Relaxed structures from a DFT study of Zn on Si's site near the interface of pseudomorphic Si0.75Ge0.25 on Si(001)

They can include metastable forms and reference structures, such as a clean host or a free molecule. Learned potentials proposed many of the starting structures, and made any amorphous part.

A periodic cell (Ge30Si209Zn, charge -1, net moment 1 μB), relaxed in HSE06:
240
Lattice="12.174 0 0 0 12.174 0 0 0 32.9198" pbc="T T T"
Si 7.914 0.599 0.683
Si 11.564 1.855 0.689
Si 3.038 3.031 0.708
Si 6.679 4.288 0.686
Ge 10.344 5.474 0.711
Si 1.83 6.683 0.706
Si 5.469 7.926 0.703
Ge 9.121 9.134 0.711
Ge 0.631 10.306 0.687
Si 4.27 11.565 0.71
Ge 0.013 0.025 2.083
Si 3.661 1.214 2.075
Ge 7.311 2.444 2.079
Si 10.97 3.632 2.103
Si 2.406 4.849 2.059
Si 6.106 6.109 2.052
Si 9.751 7.308 2.118
Si 1.231 8.476 2.106
Si 4.854 9.738 2.082
Si 8.469 10.979 2.083
Ge 4.249 5.496 3.438
Si 7.91 6.71 3.434
Si 1.867 0.609 3.461
Si 5.469 1.796 3.459
Si 9.165 3.029 3.474
Si 0.603 4.274 3.459
Si 11.581 7.89 3.473
Si 3.039 9.133 3.463
Si 6.666 10.354 3.455
Ge 10.305 11.568 3.493
Si 6.089 0.002 4.835
Si 3.609 7.319 4.841
Si 7.289 8.518 4.782
Si 10.971 9.705 4.823
Si 2.466 10.973 4.819
Si 9.722 1.245 4.891
Ge 1.213 2.431 4.866
Ge 4.87 3.624 4.879
Ge 8.533 4.878 4.852
Si 0.004 6.076 4.856
Si 7.888 0.643 6.217
Si 1.821 6.68 6.225
Ge 5.479 7.883 6.206
Ge 9.127 9.082 6.195
Ge 0.617 10.363 6.215
Si 4.261 11.616 6.194
Si 11.538 1.819 6.267
Si 3.03 3.047 6.287
Si 6.709 4.251 6.266
Si 10.383 5.463 6.252
Si 12.171 0.019 7.64
Si 3.657 1.219 7.617
Si 7.306 2.435 7.619
Si 10.967 3.645 7.631
Si 2.428 4.876 7.625
Si 6.078 6.05 7.626
Si 9.71 7.249 7.61
Si 1.205 8.498 7.581
Ge 4.879 9.79 7.598
Ge 8.541 10.98 7.612
Si 1.831 0.62 8.981
Si 5.479 1.848 8.976
Si 9.139 3.02 8.985
Si 0.614 4.265 9.003
Si 4.261 5.442 8.99
Si 7.901 6.645 8.978
Ge 11.537 7.923 8.99
Ge 3.003 9.146 9
Si 6.711 10.362 8.998
Si 10.377 11.574 9.031
Si 1.259 2.441 10.347
Si 8.5 4.828 10.338
Ge 6.114 0.026 10.387
Si 9.736 1.213 10.375
Si 4.869 3.635 10.373
Si 0.008 6.088 10.366
Ge 3.652 7.27 10.405
Ge 7.307 8.508 10.373
Si 10.949 9.759 10.421
Si 2.376 10.988 10.381
Si 3.041 3.056 11.746
Si 6.705 4.239 11.73
Ge 10.317 5.507 11.74
Si 7.955 0.626 11.796
Ge 11.6 1.804 11.752
Si 1.782 6.679 11.771
Si 5.494 7.86 11.798
Si 9.127 9.152 11.788
Si 0.606 10.341 11.779
Ge 4.219 11.576 11.783
Si 7.321 2.449 13.135
Si 2.478 4.895 13.076
Si 6.088 6.024 13.098
Si 1.244 8.525 13.133
Si 3.624 1.259 13.159
Ge 10.98 3.671 13.193
Si 9.676 7.327 13.155
Ge 4.864 9.693 13.202
Si 8.526 10.964 13.163
Si 0.016 12.139 13.171
Si 1.83 0.602 14.526
Si 9.098 3.075 14.543
Si 0.708 4.295 14.509
Si 7.862 6.669 14.527
Ge 11.548 7.946 14.515
Si 10.354 11.555 14.522
Ge 5.488 1.824 14.564
Zn 4.246 5.484 14.598
Si 3.003 9.115 14.596
Si 6.731 10.332 14.561
Ge 9.726 1.223 15.916
Ge 1.26 2.455 15.922
Si 4.914 3.68 15.942
Si 8.502 4.877 15.922
Ge 0.042 6.084 15.938
Si 3.631 7.312 15.935
Si 7.291 8.494 15.911
Si 10.94 9.772 15.931
Si 2.423 10.97 15.902
Si 6.094 12.128 15.925
Si 7.883 0.591 17.311
Si 11.575 1.843 17.309
Si 3.12 3.052 17.312
Si 6.707 4.238 17.314
Si 10.331 5.467 17.286
Si 1.864 6.744 17.34
Si 5.45 7.929 17.282
Si 9.117 9.12 17.275
Si 0.605 10.365 17.282
Si 4.253 11.556 17.281
Si 6.085 6.094 18.634
Si 9.739 7.303 18.644
Si 0.003 0.008 18.655
Si 3.66 1.209 18.659
Si 7.324 2.43 18.675
Si 10.954 3.659 18.663
Si 2.454 4.877 18.653
Si 1.2 8.547 18.673
Si 4.875 9.745 18.658
Si 8.515 10.942 18.655
Si 1.833 0.605 20.017
Si 5.486 1.824 20.02
Si 9.143 3.033 20.032
Si 0.62 4.269 20.006
Si 4.272 5.485 20.015
Si 7.907 6.7 20.002
Si 11.553 7.924 20.02
Si 3.043 9.142 20.016
Si 6.691 10.355 20.024
Si 10.347 11.563 20.009
Si 6.095 0.006 21.385
Si 9.75 1.209 21.384
Si 1.221 2.438 21.368
Si 4.875 3.655 21.372
Si 8.522 4.874 21.367
Si 0.002 6.092 21.368
Si 3.653 7.31 21.371
Si 7.303 8.522 21.373
Si 10.947 9.743 21.381
Si 2.437 10.959 21.383
Si 7.92 0.611 22.742
Si 11.576 1.824 22.736
Si 3.046 3.048 22.729
Si 6.7 4.263 22.732
Si 10.349 5.481 22.727
Si 1.827 6.7 22.73
Si 5.477 7.916 22.732
Si 9.123 9.135 22.739
Si 0.607 10.347 22.736
Si 4.264 11.57 22.738
Si 0.004 0 24.098
Si 3.653 1.223 24.093
Si 7.309 2.439 24.095
Si 10.958 3.654 24.089
Si 2.435 4.872 24.089
Si 6.088 6.089 24.091
Si 9.741 7.305 24.091
Si 1.216 8.522 24.094
Si 4.871 9.742 24.093
Si 8.521 10.959 24.102
Si 0.609 4.264 25.449
Si 4.261 5.479 25.448
Si 3.044 9.133 25.45
Si 1.829 0.612 25.454
Si 5.48 1.829 25.45
Si 9.134 3.045 25.453
Si 7.915 6.695 25.45
Si 11.564 7.913 25.453
Si 6.694 10.349 25.457
Si 10.35 11.568 25.457
Si 6.084 0.002 26.812
Si 9.741 1.22 26.816
Si 1.218 2.439 26.812
Si 4.87 3.654 26.808
Si 8.521 4.868 26.812
Si -0.001 6.087 26.812
Si 3.652 7.306 26.806
Si 7.308 8.521 26.81
Si 10.959 9.74 26.813
Si 2.438 10.96 26.811
Si 7.91 0.61 28.171
Si 11.568 1.831 28.174
Si 3.046 3.047 28.169
Si 6.693 4.258 28.171
Si 10.346 5.475 28.171
Si 1.828 6.699 28.167
Si 5.479 7.91 28.163
Si 9.131 9.133 28.172
Si 0.613 10.35 28.169
Si 4.26 11.568 28.174
Si 0.006 0.002 29.528
Si 3.652 1.222 29.533
Si 7.298 2.432 29.533
Si 10.956 3.654 29.538
Si 2.437 4.874 29.527
Si 6.079 6.084 29.527
Si 9.734 7.301 29.526
Si 1.223 8.525 29.528
Si 4.874 9.735 29.521
Si 8.521 10.96 29.531
Si 1.828 0.61 30.892
Si 5.474 1.828 30.901
Si 9.124 3.039 30.891
Si 0.617 4.265 30.89
Si 4.256 5.48 30.897
Si 7.902 6.696 30.881
Si 11.565 7.908 30.875
Si 3.056 9.125 30.887
Si 6.692 10.349 30.886
Si 10.352 11.574 30.883
Si 8.494 4.866 32.235
Si 0.02 6.098 32.243
Si 7.274 8.514 32.239
Si 10.954 9.735 32.216
Si 2.475 10.96 32.236
Si 9.743 1.218 32.256
Si 1.22 2.438 32.252
Si 4.856 3.654 32.262
Si 3.65 7.304 32.265
Si 6.086 12.17 32.255

A periodic cell (Ge30Si209Zn, charge -2), relaxed in HSE06:
240
Lattice="12.174 0 0 0 12.174 0 0 0 32.9198" pbc="T T T"
Si 7.914 0.599 0.684
Si 11.564 1.856 0.69
Si 3.038 3.032 0.709
Si 6.678 4.288 0.687
Ge 10.343 5.475 0.711
Si 1.83 6.684 0.707
Si 5.469 7.927 0.704
Ge 9.12 9.135 0.712
Ge 0.63 10.308 0.689
Si 4.27 11.565 0.711
Ge 0.013 0.027 2.087
Si 3.662 1.215 2.077
Ge 7.31 2.444 2.082
Si 10.971 3.634 2.104
Si 2.407 4.85 2.06
Si 6.105 6.11 2.053
Si 9.75 7.308 2.119
Si 1.232 8.478 2.108
Si 4.854 9.739 2.085
Si 8.469 10.98 2.087
Ge 4.249 5.497 3.441
Si 7.909 6.712 3.437
Si 1.868 0.61 3.465
Si 5.468 1.797 3.463
Si 9.165 3.033 3.475
Si 0.605 4.276 3.46
Si 11.581 7.891 3.474
Si 3.04 9.136 3.467
Si 6.666 10.355 3.458
Ge 10.305 11.569 3.498
Si 6.088 0.003 4.84
Si 3.61 7.321 4.846
Si 7.288 8.519 4.786
Si 10.972 9.704 4.826
Si 2.468 10.976 4.825
Si 9.721 1.25 4.893
Ge 1.215 2.433 4.87
Ge 4.87 3.625 4.884
Ge 8.532 4.88 4.856
Si 0.007 6.078 4.858
Si 7.888 0.65 6.22
Si 1.822 6.681 6.231
Ge 5.479 7.886 6.212
Ge 9.128 9.083 6.199
Ge 0.619 10.361 6.221
Si 4.261 11.618 6.204
Si 11.538 1.823 6.269
Si 3.03 3.05 6.294
Si 6.708 4.255 6.272
Si 10.385 5.465 6.254
Si 12.171 0.021 7.64
Si 3.658 1.224 7.628
Si 7.303 2.44 7.628
Si 10.968 3.647 7.635
Si 2.43 4.879 7.634
Si 6.077 6.052 7.636
Si 9.711 7.25 7.614
Si 1.21 8.497 7.592
Ge 4.878 9.789 7.61
Ge 8.543 10.987 7.609
Si 1.827 0.619 8.984
Si 5.473 1.864 8.995
Si 9.138 3.028 8.989
Si 0.613 4.266 9.008
Si 4.261 5.444 9.003
Si 7.904 6.649 8.982
Ge 11.541 7.917 8.996
Ge 3.009 9.131 9.022
Si 6.718 10.37 8.998
Si 10.378 11.577 9.031
Si 8.49 4.83 10.347
Ge 6.111 0.03 10.389
Si 9.728 1.214 10.375
Si 1.255 2.438 10.351
Si 4.863 3.649 10.404
Si 0.02 6.087 10.38
Ge 3.664 7.259 10.441
Ge 7.312 8.52 10.37
Si 10.957 9.763 10.42
Si 2.38 10.987 10.383
Ge 10.317 5.508 11.738
Si 7.946 0.636 11.801
Ge 11.588 1.803 11.752
Si 3.014 3.068 11.76
Si 6.7 4.281 11.753
Si 1.793 6.644 11.798
Si 5.535 7.85 11.806
Si 9.14 9.157 11.784
Si 0.615 10.336 11.782
Ge 4.219 11.576 11.789
Si 7.286 2.459 13.133
Si 2.453 4.865 13.147
Si 1.274 8.519 13.131
Si 3.608 1.26 13.155
Ge 10.93 3.656 13.197
Si 6.096 6.05 13.164
Si 9.717 7.342 13.157
Ge 4.879 9.688 13.194
Si 8.527 10.968 13.158
Si 0.012 12.136 13.168
Si 1.821 0.6 14.526
Si 9.058 3.069 14.539
Si 0.648 4.27 14.486
Zn 4.259 5.483 14.525
Si 7.91 6.691 14.498
Ge 11.582 7.952 14.509
Si 10.352 11.555 14.52
Ge 5.462 1.831 14.566
Si 3.027 9.107 14.595
Si 6.737 10.333 14.56
Ge 9.713 1.223 15.912
Ge 1.239 2.453 15.918
Si 4.867 3.697 15.926
Si 8.494 4.889 15.911
Ge 0.039 6.072 15.929
Si 3.66 7.29 15.912
Si 7.307 8.491 15.902
Si 10.947 9.77 15.926
Si 2.426 10.964 15.892
Si 6.087 12.131 15.916
Si 7.873 0.59 17.307
Si 11.564 1.836 17.306
Si 3.108 3.041 17.306
Si 6.683 4.244 17.283
Si 10.326 5.465 17.278
Si 1.88 6.733 17.311
Si 5.456 7.93 17.267
Si 9.121 9.122 17.27
Si 0.61 10.362 17.277
Si 4.251 11.553 17.275
Si 2.449 4.872 18.643
Si 6.083 6.094 18.622
Si 9.737 7.301 18.638
Si 4.879 9.741 18.648
Si 8.513 10.942 18.65
Si 12.172 0.002 18.651
Si 3.649 1.204 18.654
Si 7.313 2.441 18.656
Si 10.948 3.658 18.658
Si 1.205 8.531 18.654
Si 1.828 0.598 20.016
Si 5.48 1.824 20.007
Si 9.134 3.033 20.022
Si 0.617 4.267 19.999
Si 4.269 5.483 20.003
Si 7.903 6.698 19.994
Si 11.556 7.92 20.009
Si 3.043 9.136 20.003
Si 6.689 10.354 20.019
Si 10.343 11.56 20.006
Si 6.093 0.008 21.377
Si 9.745 1.21 21.377
Si 1.217 2.437 21.362
Si 4.872 3.655 21.364
Si 8.518 4.873 21.361
Si -0.001 6.089 21.363
Si 3.651 7.306 21.363
Si 7.3 8.52 21.367
Si 10.946 9.738 21.374
Si 2.433 10.951 21.377
Si 7.917 0.61 22.737
Si 11.572 1.823 22.73
Si 3.043 3.046 22.722
Si 6.696 4.261 22.726
Si 10.346 5.479 22.722
Si 1.825 6.698 22.724
Si 5.474 7.914 22.726
Si 9.122 9.131 22.733
Si 0.604 10.343 22.731
Si 4.261 11.568 22.73
Si 3.651 1.221 24.086
Si 7.307 2.438 24.09
Si 10.955 3.652 24.085
Si 2.433 4.871 24.084
Si 6.085 6.087 24.086
Si 9.738 7.303 24.087
Si 1.214 8.519 24.09
Si 4.869 9.74 24.087
Si 8.519 10.957 24.096
Si 0.002 12.172 24.091
Si 1.827 0.611 25.449
Si 5.478 1.827 25.445
Si 9.132 3.044 25.45
Si 0.607 4.263 25.446
Si 4.259 5.478 25.444
Si 7.913 6.693 25.447
Si 3.042 9.132 25.445
Si 11.562 7.911 25.45
Si 6.692 10.347 25.452
Si 10.348 11.566 25.452
Si 6.083 0.001 26.808
Si 9.739 1.219 26.813
Si 1.217 2.438 26.808
Si 4.868 3.652 26.805
Si 8.519 4.867 26.809
Si 12.171 6.086 26.81
Si 3.651 7.305 26.802
Si 7.306 8.52 26.807
Si 10.957 9.739 26.81
Si 2.436 10.959 26.807
Si 7.908 0.609 28.168
Si 11.567 1.831 28.171
Si 3.045 3.046 28.167
Si 6.691 4.258 28.168
Si 10.344 5.474 28.169
Si 1.827 6.699 28.165
Si 5.478 7.909 28.161
Si 9.13 9.132 28.169
Si 0.611 10.35 28.166
Si 4.258 11.567 28.171
Si 0.005 0.002 29.526
Si 3.651 1.222 29.531
Si 7.297 2.431 29.531
Si 10.956 3.654 29.537
Si 2.437 4.874 29.525
Si 6.078 6.084 29.525
Si 9.733 7.301 29.524
Si 1.222 8.525 29.526
Si 4.873 9.735 29.52
Si 8.52 10.96 29.53
Si 1.828 0.61 30.891
Si 5.473 1.827 30.9
Si 9.123 3.039 30.89
Si 0.616 4.266 30.889
Si 4.255 5.48 30.896
Si 7.901 6.696 30.88
Si 11.564 7.909 30.874
Si 3.055 9.125 30.886
Si 6.691 10.349 30.885
Si 10.351 11.574 30.883
Si 8.493 4.866 32.235
Si 0.02 6.099 32.243
Si 7.274 8.515 32.239
Si 10.953 9.735 32.217
Si 2.475 10.961 32.236
Si 9.742 1.219 32.257
Si 1.22 2.439 32.252
Si 4.855 3.654 32.261
Si 3.65 7.305 32.264
Si 6.086 12.17 32.255

A periodic cell (Ge30Si209Zn), relaxed in HSE06:
240
Lattice="12.174 0 0 0 12.174 0 0 0 32.9198" pbc="T T T"
Si 7.915 0.597 0.681
Si 11.564 1.854 0.687
Si 3.038 3.03 0.707
Si 6.68 4.287 0.685
Ge 10.344 5.472 0.711
Si 1.83 6.682 0.705
Si 5.469 7.925 0.701
Ge 9.121 9.133 0.709
Ge 0.631 10.305 0.685
Si 4.271 11.564 0.708
Si 6.105 6.108 2.049
Ge 0.013 0.024 2.08
Si 3.662 1.213 2.073
Ge 7.31 2.442 2.077
Si 10.969 3.63 2.102
Si 2.405 4.847 2.056
Si 9.75 7.307 2.116
Si 1.229 8.475 2.104
Si 4.853 9.737 2.08
Si 8.469 10.977 2.081
Ge 4.248 5.494 3.434
Si 7.909 6.709 3.431
Si 1.868 0.606 3.457
Si 5.47 1.794 3.456
Si 9.165 3.025 3.473
Si 0.603 4.272 3.455
Si 11.58 7.89 3.471
Si 3.038 9.132 3.459
Si 6.664 10.352 3.451
Ge 10.304 11.566 3.489
Si 6.088 -0.001 4.832
Ge 8.531 4.875 4.847
Si 3.607 7.317 4.836
Si 7.286 8.516 4.777
Si 10.97 9.706 4.82
Si 2.466 10.971 4.815
Si 9.72 1.239 4.889
Ge 1.214 2.428 4.86
Ge 4.869 3.622 4.873
Si 0.003 6.075 4.851
Si 7.887 0.636 6.216
Si 10.382 5.461 6.245
Si 1.818 6.679 6.22
Ge 5.476 7.881 6.199
Ge 9.122 9.082 6.188
Ge 0.617 10.366 6.213
Si 4.259 11.614 6.189
Si 11.541 1.815 6.26
Si 3.031 3.044 6.281
Si 6.709 4.247 6.259
Si -0.001 0.021 7.641
Si 3.656 1.217 7.612
Si 7.307 2.432 7.612
Si 10.969 3.641 7.619
Si 2.428 4.875 7.616
Si 6.076 6.047 7.617
Si 9.705 7.25 7.598
Si 1.202 8.498 7.573
Ge 4.878 9.787 7.59
Ge 8.536 10.973 7.614
Si 1.835 0.624 8.983
Si 5.481 1.84 8.968
Si 9.146 3.013 8.973
Si 0.614 4.264 8.993
Si 4.259 5.44 8.982
Si 7.897 6.642 8.97
Ge 11.528 7.928 8.978
Ge 2.997 9.152 8.991
Si 6.702 10.352 9.001
Si 10.375 11.572 9.027
Si 1.264 2.453 10.348
Si 8.514 4.825 10.315
Si 12.167 6.088 10.342
Ge 6.114 0.022 10.385
Si 9.741 1.212 10.371
Si 4.874 3.631 10.358
Ge 3.647 7.272 10.389
Ge 7.297 8.491 10.377
Si 10.94 9.757 10.416
Si 2.373 10.989 10.381
Ge 11.608 1.805 11.749
Si 6.727 4.218 11.703
Ge 10.317 5.508 11.735
Si 1.758 6.702 11.743
Si 7.961 0.62 11.79
Si 3.058 3.071 11.751
Si 5.472 7.84 11.809
Si 9.116 9.149 11.787
Si 0.596 10.346 11.774
Ge 4.218 11.576 11.782
Si 2.464 4.936 13.049
Si 7.345 2.446 13.128
Si 6.1 5.977 13.079
Si 9.66 7.32 13.147
Si 1.222 8.529 13.127
Si 3.628 1.265 13.161
Ge 10.998 3.678 13.183
Ge 4.858 9.686 13.205
Si 8.524 10.963 13.163
Si 0.016 12.141 13.172
Si 1.836 0.595 14.524
Si 9.117 3.08 14.546
Si 0.725 4.306 14.523
Si 7.847 6.661 14.537
Ge 11.53 7.943 14.518
Si 10.354 11.556 14.521
Ge 5.5 1.845 14.553
Zn 4.247 5.486 14.591
Si 2.99 9.097 14.588
Si 6.723 10.341 14.559
Ge 9.735 1.224 15.918
Ge 1.273 2.452 15.921
Si 8.515 4.877 15.926
Ge 0.031 6.088 15.944
Si 7.278 8.496 15.908
Si 10.931 9.772 15.933
Si 2.422 10.959 15.908
Si 6.095 12.142 15.931
Si 4.962 3.698 15.967
Si 3.584 7.294 15.96
Si 7.89 0.594 17.312
Si 11.582 1.848 17.312
Si 3.124 3.076 17.308
Si 6.74 4.241 17.345
Si 10.331 5.47 17.302
Si 5.445 7.91 17.277
Si 9.108 9.119 17.277
Si 0.598 10.366 17.284
Si 4.252 11.558 17.279
Si 1.834 6.746 17.374
Si 6.088 6.096 18.65
Si 0.005 0.012 18.658
Si 3.672 1.22 18.654
Si 7.337 2.42 18.692
Si 10.96 3.659 18.669
Si 2.452 4.88 18.67
Si 9.735 7.308 18.651
Si 1.187 8.561 18.691
Si 4.865 9.739 18.653
Si 8.514 10.942 18.657
Si 1.837 0.615 20.014
Si 5.489 1.825 20.026
Si 9.152 3.034 20.044
Si 0.618 4.269 20.02
Si 4.274 5.487 20.027
Si 7.91 6.704 20.015
Si 11.545 7.927 20.032
Si 3.042 9.144 20.023
Si 6.688 10.35 20.02
Si 10.347 11.565 20.01
Si 6.094 0.002 21.386
Si 9.754 1.208 21.391
Si 1.224 2.438 21.375
Si 4.878 3.656 21.38
Si 8.524 4.875 21.375
Si 0.001 6.095 21.376
Si 3.652 7.313 21.378
Si 7.301 8.526 21.38
Si 10.944 9.749 21.388
Si 2.44 10.967 21.384
Si 7.92 0.609 22.743
Si 11.578 1.823 22.742
Si 3.048 3.049 22.735
Si 6.702 4.264 22.739
Si 10.351 5.482 22.735
Si 1.827 6.702 22.736
Si 5.478 7.918 22.738
Si 9.123 9.139 22.745
Si 0.609 10.353 22.736
Si 4.265 11.572 22.742
Si 0.007 0.001 24.103
Si 3.656 1.224 24.097
Si 7.31 2.438 24.097
Si 10.96 3.654 24.093
Si 2.436 4.874 24.093
Si 6.089 6.09 24.095
Si 9.741 7.307 24.095
Si 1.218 8.526 24.096
Si 4.871 9.743 24.098
Si 8.52 10.961 24.108
Si 1.832 0.613 25.458
Si 5.482 1.829 25.454
Si 9.135 3.044 25.455
Si 0.611 4.265 25.453
Si 4.263 5.48 25.451
Si 7.916 6.696 25.454
Si 11.566 7.916 25.455
Si 3.044 9.135 25.453
Si 6.694 10.35 25.461
Si 10.351 11.569 25.46
Si 6.085 0.003 26.816
Si 9.742 1.221 26.819
Si 1.22 2.44 26.814
Si 4.872 3.654 26.811
Si 8.522 4.868 26.813
Si 0 6.089 26.814
Si 3.653 7.307 26.808
Si 7.308 8.522 26.813
Si 10.959 9.741 26.816
Si 2.439 10.961 26.814
Si 7.911 0.61 28.172
Si 11.569 1.832 28.176
Si 3.048 3.047 28.171
Si 6.695 4.259 28.172
Si 10.347 5.475 28.171
Si 1.829 6.699 28.169
Si 5.48 7.91 28.165
Si 9.132 9.133 28.173
Si 0.614 10.35 28.171
Si 4.261 11.568 28.176
Si 0.007 0.003 29.528
Si 3.653 1.223 29.535
Si 7.299 2.432 29.534
Si 10.958 3.655 29.539
Si 2.438 4.874 29.528
Si 6.08 6.084 29.528
Si 9.735 7.301 29.526
Si 1.223 8.525 29.529
Si 4.874 9.735 29.523
Si 8.522 10.96 29.532
Si 1.829 0.61 30.893
Si 5.475 1.827 30.901
Si 9.125 3.039 30.891
Si 0.618 4.265 30.89
Si 4.257 5.48 30.897
Si 7.903 6.696 30.881
Si 11.565 7.907 30.875
Si 3.056 9.124 30.887
Si 6.693 10.348 30.886
Si 10.353 11.574 30.883
Si 8.494 4.866 32.234
Si 0.02 6.097 32.243
Si 7.274 8.513 32.238
Si 10.954 9.734 32.215
Si 2.475 10.96 32.235
Si 9.743 1.218 32.256
Si 1.221 2.438 32.252
Si 4.856 3.653 32.261
Si 3.65 7.303 32.264
Si 6.087 12.169 32.254
